Simulation summary

With r2SCAN, we obtain for Cu2SnS4 (P-3m1) a magnetic moment of 0.0 Bohr magnetons per atom. With r2SCAN+rVV10, we obtain for Li2LaGeN2 (P2_1/m) a magnetic moment of 0.0 Bohr magnetons per atom. With r2SCAN, we obtain for Ba2Ag3Ge5 (P4_2/mcm) a magnetic moment of 0.0 Bohr magnetons per atom. Calculations on KNa2BP2 (I4/mmm) with r2SCANh yield a magnetic moment of 0.0 Bohr magnetons per atom. With r2SCAN, we obtain for Li10Sc3TeBr17 (P2/m) a magnetic moment of 0.0 Bohr magnetons per atom. With rev-vdW-DF2, we obtain for In2TaMoS4 (P-6m2) a magnetic moment of 0.0 Bohr magnetons per atom. Calculations on NaCl-type ytterbium monosulfide with HSE06 yield a magnetic moment of 0.0 Bohr magnetons per atom. With r2SCAN, we obtain for AuCu3-type YIn3 a magnetic moment of 0.0 Bohr magnetons per atom. With PBE, we obtain for CdTlAs (P4/nmm) a magnetic moment of 0.0 Bohr magnetons per atom. With r2SCAN, we obtain for Mg3Pt3SnGe2 (I-4m2) a magnetic moment of 0.0 Bohr magnetons per atom. Calculations on Zn2(NH2)Cl3 (C2) with r2SCAN+rVV10 yield a magnetic moment of 0.0 Bohr magnetons per atom. With r2SCAN, we obtain for YPt (Pm-3m) a magnetic moment of 0.0 Bohr magnetons per atom. With r2SCAN, we obtain for NbIr2B2 (P3_1) a magnetic moment of 0.0 Bohr magnetons per atom. With r2SCAN, we obtain for LiCu3Zn2 (P-3m1) a magnetic moment of 0.0 Bohr magnetons per atom. Calculations on Na3Li3Cr2F12 garnet with r2SCAN+U (remark: the magnetic order is undecided) yield a magnetic moment of 0.3 Bohr magnetons per atom. Calculations on AcCuSnSe3 (Cmcm) with r2SCAN+rVV10 yield a magnetic moment of 0.0 Bohr magnetons per atom.